Calculated properties

With r2SCAN+rVV10, we obtain for glassy Al–Si–O–N (23 at.% Al, 16.7 at.% Si, 45.2 at.% O and 15.1 at.% N) (remark: a learned potential made the glass) a density ρ of 2.896 g/cm³, an E of 145 GPa, a mean cation coordination number of 4.19, a mean bond length of 1.762 Å and a ΔE_form of -2.56 eV atom⁻¹. With a learned potential, we obtain for glassy Si–La–O (26.4 at.% Si, 8.3 at.% La and 65.3 at.% O) a density ρ of 3.226 g/cm³, a number of atoms per unit volume of 66.02 atoms/nm³ and a mean cation coordination number of 4.654. With r2SCAN+rVV10, we obtain for glassy Hf–Zr–O–N (34.8 at.% Hf, 1.8 at.% Zr, 43.7 at.% O and 19.7 at.% N) (remark: a learned potential made the glass) a density ρ of 9.593 g/cm³, an E of 154 GPa, a mean cation coordination number of 6.07, a mean bond length of 2.133 Å and a ΔE_form of -3.05 eV atom⁻¹. Calculations on melt-quenched amorphous CoTa (atomic ratio Co:Ta = 82:18) with r2SCAN (remark: a learned potential made the glass) yield a density ρ of 11.10 g/cm³, a ⟨CN⟩ of 12.6, a mean bond length of 2.589 Å and a ΔE_form of 0.0605 eV atom⁻¹. With r2SCAN, we obtain for amorphous Mo55B17Ni17Co11 (remark: a learned potential made the glass) a density ρ of 9.287 g/cm³, a ⟨CN⟩ of 12.2, a mean bond length of 2.629 Å and a ΔE_form of 0.0797 eV atom⁻¹. With r2SCAN+rVV10, we obtain for glassy GeSbSe (atomic ratio Ge:Sb:Se = 14:33:53) (remark: a learned potential made the glass) a density ρ of 5.056 g/cm³, an E of 20.0 GPa, a ⟨CN⟩ of 2.68, a mean bond length of 2.593 Å and a ΔE_form of -0.138 eV atom⁻¹. Calculations on glassy Al–Mg–O (35.7 at.% Al, 5.3 at.% Mg and 58.9 at.% O) with r2SCAN+rVV10 (remark: a learned potential made the glass) yield a density ρ of 3.100 g/cm³, an E of 152 GPa, a mean cation coordination number of 4.58, a mean bond length of 1.838 Å and a ΔE_form of -3.19 eV atom⁻¹. Calculations on amorphous In43Zn36Sn21 oxide with r2SCAN+rVV10 (remark: a learned potential made the glass) yield a density ρ of 6.568 g/cm³, an E of 116 GPa, a mean cation coordination number of 5.29, a mean bond length of 2.094 Å and a ΔE_form of -1.73 eV atom⁻¹. With r2SCAN+rVV10, we obtain for glassy Si–P–O (24 at.% Si, 8 at.% P and 68 at.% O) (remark: a learned potential made the glass) a density ρ of 2.261 g/cm³, an E of 57.1 GPa, a mean cation coordination number of 4.02, a mean bond length of 1.605 Å and a ΔE_form of -2.77 eV atom⁻¹. Calculations on glassy Hf₂₉.₃Zr₂.₃Si₁.₇O₆₆.₇ with r2SCAN+rVV10 (remark: a learned potential made the glass) yield a density ρ of 8.797 g/cm³, an E of 148 GPa, a mean cation coordination number of 6.27, a mean bond length of 2.091 Å and a ΔE_form of -3.68 eV atom⁻¹. With r2SCAN+rVV10, we obtain for glassy GeSiTe (atomic ratio Ge:Si:Te = 29:19:52) (remark: a learned potential made the glass) a density ρ of 4.905 g/cm³, an E of 26.7 GPa, a ⟨CN⟩ of 2.92, a mean bond length of 2.592 Å and a ΔE_form of 0.0624 eV atom⁻¹. Calculations on glassy GeSbTe (atomic ratio Ge:Sb:Te = 18:20:62) with r2SCAN+rVV10 (remark: a learned potential made the glass) yield a density ρ of 5.685 g/cm³, an E of 21.9 GPa, a ⟨CN⟩ of 2.76, a mean bond length of 2.808 Å and a ΔE_form of 0.0267 eV atom⁻¹. With r2SCAN+rVV10, we obtain for glassy In₂₅.₆Zn₁₁.₂Sn₄.₅O₅₈.₇ (remark: a learned potential made the glass) a density ρ of 6.605 g/cm³, an E of 104 GPa, a mean cation coordination number of 5.29, a mean bond length of 2.114 Å and a ΔE_form of -1.72 eV atom⁻¹. Calculations on glassy Zr–Y–O (28.8 at.% Zr, 5.5 at.% Y and 65.8 at.% O) with r2SCAN+rVV10 (remark: a learned potential made the glass) yield a density ρ of 5.495 g/cm³, an E of 139 GPa, a mean cation coordination number of 6.58, a mean bond length of 2.164 Å and a ΔE_form of -3.70 eV atom⁻¹. With r2SCAN+rVV10, we obtain for glassy Zn–Hf–Ga–O (32.7 at.% Zn, 8.9 at.% Hf, 3.1 at.% Ga and 55.3 at.% O) (remark: a learned potential made the glass) a density ρ of 6.366 g/cm³, an E of 96.0 GPa, a mean cation coordination number of 4.53, a mean bond length of 2.005 Å and a ΔE_form of -2.13 eV atom⁻¹. Calculations on amorphous Ta62Si38 oxide with r2SCAN+rVV10 (remark: a learned potential made the glass) yield a density ρ of 5.606 g/cm³, an E of 76.4 GPa, a mean cation coordination number of 4.89, a mean bond length of 1.837 Å and a ΔE_form of -2.99 eV atom⁻¹. With r2SCAN, we obtain for melt-quenched amorphous NiTiB (atomic ratio Ni:Ti:B = 60:33:7) (remark: a learned potential made the glass) a density ρ of 7.141 g/cm³, a ⟨CN⟩ of 12.1, a mean bond length of 2.565 Å and a ΔE_form of -0.318 eV atom⁻¹. Calculations on glassy Si–Mg–O–N (30.5 at.% Si, 7.2 at.% Mg, 50.5 at.% O and 11.8 at.% N) with r2SCAN+rVV10 (remark: a learned potential made the glass) yield a density ρ of 2.534 g/cm³, an E of 94.5 GPa, a mean cation coordination number of 4.10, a mean bond length of 1.738 Å and a ΔE_form of -2.54 eV atom⁻¹. Calculations on melt-quenched amorphous CoTa (atomic ratio Co:Ta = 83:17) with r2SCAN (remark: a learned potential made the glass) yield a density ρ of 11.01 g/cm³, a ⟨CN⟩ of 12.5, a mean bond length of 2.573 Å and a ΔE_form of 0.0643 eV atom⁻¹. Calculations on glassy Ta–Y–Hf–Al–O (18.5 at.% Ta, 8 at.% Y, 3.2 at.% Hf, 2.2 at.% Al and 68.1 at.% O) with r2SCAN+rVV10 (remark: a learned potential made the glass) yield a density ρ of 7.256 g/cm³, an E of 108 GPa, a mean cation coordination number of 6.04, a mean bond length of 2.083 Å and a ΔE_form of -3.31 eV atom⁻¹. With a learned potential, we obtain for amorphous Si64Y28Ti8 oxynitride with 17% N a density ρ of 3.334 g/cm³, a number of atoms per unit volume of 74.12 atoms/nm³ and a mean cation coordination number of 4.764. Calculations on glassy Hf–O–N (37.5 at.% Hf, 37.5 at.% O and 25 at.% N) with r2SCAN+rVV10 (remark: a learned potential made the glass) yield a density ρ of 10.14 g/cm³, an E of 171 GPa, a mean cation coordination number of 6.07, a mean bond length of 2.136 Å and a ΔE_form of -2.89 eV atom⁻¹. With r2SCAN+rVV10, we obtain for glassy La–Hf–Al–O (14.7 at.% La, 12 at.% Hf, 10.9 at.% Al and 62.4 at.% O) (remark: a learned potential made the glass) a density ρ of 6.546 g/cm³, an E of 108 GPa, a mean cation coordination number of 5.97, a mean bond length of 2.215 Å and a ΔE_form of -3.62 eV atom⁻¹. Calculations on amorphous Sn38Zn36Ga26 oxide with r2SCAN+rVV10 (remark: a learned potential made the glass) yield a density ρ of 6.037 g/cm³, an E of 115 GPa, a mean cation coordination number of 5.08, a mean bond length of 2.009 Å and a ΔE_form of -1.77 eV atom⁻¹. With r2SCAN+rVV10, we obtain for amorphous Hf72Y17Zr11 oxide (remark: a learned potential made the glass) a density ρ of 8.476 g/cm³, an E of 144 GPa, a mean cation coordination number of 6.58, a mean bond length of 2.153 Å and a ΔE_form of -3.76 eV atom⁻¹. Calculations on glassy In–Sn–Ge–Si–O (10.9 at.% In, 10.9 at.% Sn, 8.8 at.% Ge, 4.6 at.% Si and 64.9 at.% O) with r2SCAN+rVV10 (remark: a learned potential made the glass) yield a density ρ of 5.638 g/cm³, an E of 98.2 GPa, a mean cation coordination number of 5.25, a mean bond length of 1.997 Å and a ΔE_form of -1.90 eV atom⁻¹. With r2SCAN+rVV10, we obtain for glassy Sn₂₆.₃Si₇O₆₆.₇ (remark: a learned potential made the glass) a density ρ of 5.685 g/cm³, an E of 110 GPa, a mean cation coordination number of 5.47, a mean bond length of 2.001 Å and a ΔE_form of -1.95 eV atom⁻¹. With r2SCAN+rVV10, we obtain for glassy Si–Y–Mg–B–O–N (20.2 at.% Si, 7.5 at.% Y, 7.1 at.% Mg, 4.7 at.% B, 49.6 at.% O and 10.9 at.% N) (remark: a learned potential made the glass) a density ρ of 3.254 g/cm³, an E of 108 GPa, a mean cation coordination number of 4.54, a mean bond length of 1.904 Å and a ΔE_form of -2.74 eV atom⁻¹. Calculations on glassy Hf–Mg–O (28.6 at.% Hf, 7.1 at.% Mg and 64.3 at.% O) with r2SCAN+rVV10 (remark: a learned potential made the glass) yield a density ρ of 8.652 g/cm³, an E of 141 GPa, a mean cation coordination number of 6.12, a mean bond length of 2.093 Å and a ΔE_form of -3.62 eV atom⁻¹. Calculations on glassy Ta–Ti–Zr–Hf–O (13.1 at.% Ta, 8.4 at.% Ti, 6.5 at.% Zr, 3.1 at.% Hf and 68.8 at.% O) with r2SCAN+rVV10 (remark: a learned potential made the glass) yield a density ρ of 6.539 g/cm³, an E of 110 GPa, a mean cation coordination number of 5.96, a mean bond length of 2.017 Å and a ΔE_form of -3.28 eV atom⁻¹. Calculations on glassy Sn₁₄.₈Zn₁₄.₈In₁₀.₄O₆₀ with r2SCAN+rVV10 (remark: a learned potential made the glass) yield a density ρ of 6.446 g/cm³, an E of 117 GPa, a mean cation coordination number of 5.29, a mean bond length of 2.071 Å and a ΔE_form of -1.72 eV atom⁻¹. Calculations on amorphous Zr60Si27Sr13 oxide with r2SCAN+rVV10 (remark: a learned potential made the glass) yield a density ρ of 4.539 g/cm³, an E of 108 GPa, a mean cation coordination number of 5.84, a mean bond length of 2.113 Å and a ΔE_form of -3.45 eV atom⁻¹.